Computed values

bare α-Al2O3(0001), band of the umbrella of CH3 bonded to Si (2 modes per cell) at the reacting site after the step SiMe2(NMe2)2 → SiMe2(NMe2)* + NMe2*, 1.4 nm² cell by r2SCAN+rVV10 (remark: such values missed their lab check in r2SCAN+rVV10; other bonds also changed, which the equation doesn't show; the product may have lower forms) => harmonic wavenumber (intensity-weighted mean) 1282 cm-1, harmonic wavenumber with D in place of H 1013 cm-1
amorphous Ga-Zn oxide (Ga:Zn = 1:5), Zn atom (bonded to 4 O; to 3 O without the defect; 3.34 Å from the defect) at interstitial H (charge +1; as a hydroxyl; nearest metals Zn at 2.4 Å, Zn at 2.4 Å, Zn at 2.5 Å, Zn at 2.5 Å and Zn at 2.7 Å) by HSE06 on r2SCAN geometries (remark: such values missed their lab check; a learned potential made the glass; the sign means little, as η is near 1) => quadrupole coupling C_Q of ⁶⁷Zn -37.3 MHz
pristine (001) facet of C54-type TiSi2, surface Si atom (bonded to 4 Ti and Si, and to Zr of the adsorbate; 0.1 Å below the adsorbate-free surface's top heavy atom) beside intact adsorbed ZrCp(NMe2)3, adsorbate coverage of 0.64 per nm² by RPBE ΔSCF on r2SCAN+rVV10 geometries (remark: its lab check passed, but had no case like this; the thin slab distorts; the surface is metastable, as it has a lower form; at best metastable, as a reacted form is lower) => core-level Si 2p3/2 binding energy (from the Fermi level, calibrated to one measured line) 98.97 eV, core-level Si 2p3/2 binding-energy shift (relative to the substrate's own line) -0.11 eV
monoclinic HfO2 (P21/c), vacancy of O next to interstitial H, on the O site with 4 Hf neighbours at a mean 2.20 Å, net spin 0 μB at charge -1 and 1 μB at charge -2 by HISS (remark: the host also self-traps holes; such values missed their lab check) => emission width at 0 K (hole capture at charge -2) 0.48 eV
gaseous SiCl2(NH2)2, name: diaminodichlorosilane by binary-encounter-Bethe (BEB) theory on G0W0 levels//ωB97X-D3(BJ) (remark: this method missed its lab check) => peak total electron-impact ionization cross section 15.0 Å²
GaN (gallium nitride), nearest-neighbor Si(Ga)–Fe(Ga) pair, ground-state structure at each charge state q by DFT-r2SCAN (remark: not checked against measurements) => relaxation volume (charge 0) -2.8 Å³, slope of the formation energy with tensile biaxial strain in the (001) plane (charge 0) 43 meV/%, slope of the formation energy with tensile strain under uniaxial stress along [100] (charge 0, minimum over orientations) -3 meV/%, slope of the formation energy with tensile strain under uniaxial stress along [100] (charge 0, maximum over orientations) 28 meV/%
SiO2 on Si0.5Ge0.5(001) pseudomorphic to Si, Si atom (bonded to 3 O at 1.64 to 1.66 Å and 1 Si at 2.51 Å; 1.3 Å from the defect's centre; 3.7 Å into the amorphous SiO2 from the interface) at an O vacancy (charge 0; 4.5 Å into the amorphous SiO2 from the interface) in a stack by HSE06 ΔSCF (remark: atoms' shifts narrowly missed their lab check; one small model of the interface; the alloy is an ordered stand-in; the frozen core made Si's shifts 12% too large in test molecules) => core-level Si 2p binding-energy shift (relative to the same atom without the defect) -0.56 eV
AlN (aluminum nitride), nearest-neighbor Si(Al)–Be(Al) pair, charge +1, spin 1/2, about Cs symmetry, nucleus: Al with 4 N at 1.87 to 1.89 Å, 1.89 Å from the atom with the most spin by r2SCAN on HSE06 geometries => quadrupole coupling eQVzz/h of ²⁷Al 4.12 MHz, net spin on the atom (in its Voronoi cell) -0.002 electrons
amorphous InGaZnO_x (In/Ga/Zn molar ratio 2/1/3), In atom (bonded to 5 O; to 6 O without the defect; 2.60 Å from the defect) at an O vacancy holding one H (charge -1; as H on metal; the missing O was bonded to 3 In; nearest metals In at 2.1 Å, In at 2.6 Å, In at 2.6 Å, Ga at 2.6 Å and Ga at 3.1 Å) by DFT-r2SCAN (remark: such values missed their lab check, which had only other elements; a learned potential made the glass; the structure isn't a minimum in HSE06; it may ionize in a larger cell; metals trap two of the electrons, and in HSE06 such forms are almost never as stable as charge +1) => quadrupole coupling C_Q of ¹¹⁵In 280 MHz, field-gradient asymmetry η 0.43
activated complex in the gas-phase protolytic reaction between Ga(C2H5)(OH)2 and H2O that yields Ga(OH)3 and C2H6, singlet PES by ωB97X-D3(BJ) => Ga-C distance (breaking bond) 2.16 Å, Ga-C Mayer bond order (breaking bond) 0.58, H-O distance (breaking bond) 1.24 Å, H-O Mayer bond order (breaking bond) 0.45, Ga-O distance (forming bond) 1.97 Å, Ga-O Mayer bond order (forming bond) 0.61
substitutional Nb on the Te site in freestanding 2H-MoTe2 monolayer by dielectric-dependent range-separated hybrid r2SCAN => highest stable charge 1 e, lowest stable charge -1 e
ordered Hf0.5Zr0.5O2 (Pc), Zn(Hf) defect, μ_tot(q = -1) = 1 μB, μ_tot(q = -2) = 0 μB by DFT-r2SCAN (remark: one charge is never the lowest (negative U); such barriers missed their lab check, and real ones can be far lower) => classical capture barrier from the configuration-coordinate curves (electron capture at charge -1) 1.81 eV
a-SiO2 (4.1 F/nm²), etch step (*O)2SiF2 + CH3F(g) → (*O)SiF3 + *OCH3 (CH3F breaking the Si-O back bond; once the site has reacted with 1 HF), fourfold-coordinated Si, initially 1.56/1.57 Å from its F neighbors and 1.60/1.60 Å from its O neighbors, 1.60 Å bond dissociates, 1.45 nm² simulation cell by HSE06-D3(BJ)//r2SCAN+rVV10 with a CCSD(T) cluster correction (remark: r2SCAN+rVV10 missed its lab check on barriers; one patch of a glass that a learned potential made; one site of one small amorphous model; the surface is metastable, as it has a lower form) => activation barrier (from the adsorbed state) 2.67 eV, transition-state energy (relative to the separated reactants) 2.38 eV, reverse barrier 2.82 eV, overall barrier (largest rise from any state to a later one) 2.67 eV
elementary step cyclo[C(CH2)CHCCHCH]* → cyclo[C(CH2)CCCHCH]* + H* on D0₂₃-type ZrAl3(110) with Al termination by optB88-vdW//rev-vdW-DF2 (remark: the same calculation in rev-vdW-DF2 missed its lab check) => activation barrier from the adsorbed reactant 0.82 eV
reaction 5 MoH2Cp2(g) + 3 SiH3CH3(g) → Mo5Si3(s) + 53/5 CpH(g) + 36/5 H2(g) by ωB97M-V with measured sublimation enthalpies and rev-vdW-DF2's formation energy of the solid (remark: this method missed its lab check) => reaction enthalpy at 298 K -2.67 eV
reaction [MoO(OH)3(H2O)] + C2H5NO2 ⇌ [MoO(C2H4NO2)(OH)2(H2O)] + H2O in aqueous solution, ligand, in any protonation state: glycinate by PBE0-D3(BJ)/SMD//B3LYP-D4 with 12 explicit outer waters (remark: not checked against measurements, and ωB97M-V/SMD's mean absolute error on binding constants is 2.5 log units) => log10 of the equilibrium constant at 25 °C 0.2
an O vacancy with added H near the interface of amorphous Al2O3 on β-Ga2O3(-201), 1.4 Å into the amorphous Al2O3 from interface 1 by DFT-r2SCAN (remark: one site in one model; a lower structure may be missing; the passivant doesn't stay bonded at the defect; its depth differs with its charge; not checked against measurements) => binding energy (positive if bound) relative to a free H atom (Fermi level at the VBM of β-Ga2O3) 5.24 eV, binding energy (positive if bound) relative to a free H atom (Fermi level at mid-gap of β-Ga2O3) 3.73 eV
P adatom on Mo(211) by transition-state theory on r2SCAN+rVV10 (remark: this method missed its lab check on barriers; the slab's magnetism may be an artefact) => rate per path of hopping in the second easiest direction (25 °C) 6.2e-11 s⁻¹, rate per path of hopping in the second easiest direction (100 °C) 2.3e-06 s⁻¹, rate per path of hopping in the second easiest direction (250 °C) 0.38 s⁻¹, rate per path of hopping in the second easiest direction (400 °C) 290 s⁻¹
the gas-phase ligand exchange CoCp2 + Al(CH3)3 → Co(CH3)Cp + Al(CH3)2Cp by transition-state theory with Eckart tunneling on ωB97M-V//ωB97X-D3(BJ) (remark: not checked against measurements; in ωB97M-V at 300 °C it's limited by the products' separation, so only an upper bound; needs a change of spin, so may be far slower; another path, which needs no crossing of spins, may set the rate) => log10 of the reaction probability per collision (100 °C, quartet path, high-pressure limit) -11.6, log10 of the reaction probability per collision (200 °C, quartet path, high-pressure limit) -8.7, log10 of the reaction probability per collision (300 °C, quartet path, high-pressure limit) -7.2, log10 of the reaction probability per collision (400 °C, quartet path, high-pressure limit) -6.6
Ru(0001) with a (2×2) O adlayer at quarter-monolayer coverage in hcp hollows, band of the rock of CH3 bonded to N (mixed with the antisymmetric N-C stretch of CH3 bonded to N; the 3rd highest in wavenumber of 3 such; one mode per cell) at the reacting site after the step Hf(NMe2)4 → Hf(NMe2)3* + NMe2*, 1.0 nm² supercell by rev-vdW-DF2 (remark: such values missed their lab check in r2SCAN+rVV10; the product may have lower forms) => harmonic wavenumber 1007 cm-1
monoclinic Ga2O3, nearest-neighbor V(O)–C(O) pair, at O sites with 4 Ga neighbors (average 2.01 Å) and 3 Ga neighbors (average 1.87 Å), spin moment 0 μB in the +2 charge state and 1 μB in the +1 charge state, with the +1 charge state in a metastable structure by DFT-HSE06 (remark: one charge is never the lowest (negative U); one vibration describes it poorly; such values missed their lab check) => Huang Rhys factor (charge +2, from the geometry of charge +1) 61, effective phonon energy (charge +2, along the +2/+1 configuration coordinate) 34 meV, effective phonon energy (charge +1, along the +2/+1 configuration coordinate) 22 meV
bixbyite In2O3, Y(In) defect, In site with 6 O ligands, mean bond length 2.19 Å, net spin moment 1 μB when the charge is +1 and 0 μB when it is 0 by HISS (remark: such values missed their lab check) => vertical emission energy if radiative (electron capture at charge +1) 1.52 eV
antiferrodistortive O3SrTi, nearest-neighbor V(O)–Al(Ti) pair, charge +2, spin 1/2, on the O site with 4 Sr and 2 Ti at a mean 2.49 Å, about C1 symmetry, nucleus: O with 1 Al at 1.85 Å, 1 Ti at 1.93 Å and 3 Sr at 2.74 to 2.85 Å, 2.64 Å from the atom with the most spin, mean of 2 alike by r2SCAN on HSE06 geometries (remark: some of the distortion may be the host's own) => quadrupole coupling eQVzz/h of ¹⁷O -1.39 MHz, net spin on the atom (in its Voronoi cell) 0.021 electrons
beta-N4Si3 (P63/m), nearest-neighbor C(Si)–B(Si) pair, overall spin moment 2 μB when the defect charge is +1, 1 μB when it is 0, metastable arrangement when it is 0 by DD-r2SCAN (remark: from an extrapolated curve; such barriers missed their lab check, and real ones can be far lower) => classical capture barrier from the configuration-coordinate curves (hole capture at charge 0) 0.05 eV
binding of neutral C6H6O3 to [Zr(OH)4(H2O)2] in water yielding [Zr(C6H5O3)(OH)3(H2O)] and 2 H2O, ligand, in any protonation state: maltolate by DLPNO-CCSD(T)/CBS//B3LYP-D4 plus ωB97M-V/SMD solvation with no outer waters (remark: not checked against measurements, and ωB97M-V/SMD's mean absolute error on binding constants is 9.3 log units) => log10 of the equilibrium constant at 25 °C 9.0
Ta-doped Σ5 (210)[001] symmetric tilt grain boundary of bcc W, area per solute atom of 0.90 nm² by RPBE (remark: only its sign in r2SCAN was checked against measurements) => Rice-Wang change in the work of separation per solute atom (negative if embrittling) (solute left where the cleavage finds it) 0.10 eV
AlAs (aluminum arsenide), Cr(Al) defect, charge state -1, 4 unpaired electrons, free-carrier scattering neglected, defect concentration 1 × 10²⁰ cm⁻³ by PBEsol (partly with r2SCAN force constants) + T-matrix and Boltzmann transport (remark: the same calculation in r2SCAN missed its lab check on dopants that give free carriers; leaves out scattering by the defect's spin or reorientation; from a small supercell, whose images affect the defect strongly; sensitive to a small gap between the defect's levels) => lattice thermal conductivity at 300 K (with only the defect's mass change) 61.2 W/(m K)
clean c-TaN(100) with a distorted structure, surface Ta atom (bonded to 5 N and H, and to C of the adsorbate; 0.7 Å below the adsorbate-free surface's top heavy atom) beside intact adsorbed Pt(MeCp)Me3, adsorbate coverage of 0.65 per nm² by PBEsol ΔSCF on r2SCAN+rVV10 geometries (remark: its lab check passed, but had no case like this; the thin slab distorts; the surface is metastable, as it has a lower form; partly dissociated, with a bond stretched by over 18%; the slab is probably too thin, so it may be 0.4 eV off) => core-level Ta 4f7/2 binding-energy shift (relative to the substrate's own line) -0.02 eV
amorphous InGaZnO_x (In/Ga/Zn molar ratio 1/3/2), 14 O atoms (those within 4 Å of the defect) at an O vacancy holding one H (charge +1; as H on metal; the missing O was bonded to 2 Ga and 2 Zn; nearest metals Zn at 1.7 Å, Ga at 1.9 Å, Ga at 2.3 Å, Zn at 2.4 Å and Ga at 3.4 Å) by DFT-r2SCAN (remark: not checked against measurements; a learned potential made the glass; without the cell's charged background, about 0.2 eV higher per unit of positive charge) => mean initial-state O 1s binding-energy shift (relative to the same atoms without the defect) 0.11 eV
HCl on nickel-terminated δ-Ni2Si(100) (axes b < a < c) with a pre-existing SiCl coverage of 9.6 per nm², 1.05 nm² surface supercell by r2SCAN+rVV10//rev-vdW-DF2 (remark: the same calculation in rev-vdW-DF2 missed its lab check on clean surfaces; an adsorbed state may be short-lived; it binds differently on the clean surface) => change in adsorption energy from the clean surface (positive if weaker) 0.38 eV
intermetallic Ru2Al3 (I4/mmm), iridium diffusing by the vacancy mechanism, substitutional on the Ru site, paired with a Ru vacancy, chemical potentials limited by the elemental phases or spontaneous vacancy formation, competing compounds neglected by PBEsol on r2SCAN geometries (remark: the same calculation in r2SCAN missed its lab check; diffusion in real samples may be far faster) => activation energy of diffusion with equilibrium vacancies (Ru-rich) 5.85 eV, activation energy of diffusion with equilibrium vacancies (Al-rich) 4.17 eV
uncoated NiAl(110) substrate, ordered monolayer of the amine C6H7N (R-NH2 → RNH2*, R = phenyl), areal density 3.46 nm⁻², 2-molecule supercell by optB88-vdW on rev-vdW-DF2 geometries (remark: not checked against measurements) => reaction energy per molecule (from the uncoated surface and the gas, negative if favourable) -1.12 eV